Calculated properties

| Crystal | Space group | System | Theory | Result |
|---|---|---|---|---|
| MoS2 | - | neutral molybdenum monovacancy (VMo) in a sheet, simulation box of 36 atoms | r²SCAN | vertical distance between the top and bottom atoms 3.149 Å; average nearest-neighbor outward relaxation at the defect site 0.086 Å; largest displacement of a host atom 0.098 Å |
| ordered MoS1.5Se0.5 | Pm, #6 | - | r2SCAN+D3(BJ) | orientationally averaged effective hole mass (harmonic average) 0.774 m_e |
| In4Ga4AsP7 | Pm, #6 | - | GGA-PBE | computed VBM–CBM gap 0.66 eV |
| PtSeTe | P3m1, #156 | neutral platinum-on-tellurium antisite defect (PtTe), simulation box of 27 atoms | GGA-PBE | density of states within about 0.4 eV of the Fermi energy 0.305 states/eV per atom |
| ordered Ge0.5Sn0.5O2 | C2, #5 | - | GGA-PBEsol | calculated density 3.806 g cm⁻³; mean nearest-neighbour distance 1.835 Å; lattice constant a 9.129 Å; unit cell dimension b 5.309 Å; lattice parameter c 9.195 Å; conventional-cell β 91.39 degrees |
| GaBN2(11-20) surface | P3m1, #156 | film thickness 5.7 Å | r²SCAN | computed direct gap Eg,dir 2.248 eV |
| ordered Ta0.25Nb0.75C | Pm-3m, #221 | neutral niobium monovacancy (VNb), simulation box of 32 atoms | GGA-PBE | density of states within about 0.4 eV of the Fermi energy 0.344 states/eV per atom |
| Li4TeSeO8 | Amm2, #38 | - | GGA-PBEsol | calculated density 3.758 g cm⁻³; mean nearest-neighbour distance 1.813 Å; lattice constant a 6.274 Å; unit cell dimension b 5.839 Å; lattice parameter c 8.742 Å; mean interatomic distance between selenium and its 4 nearest neighbouring atoms 1.672 Å |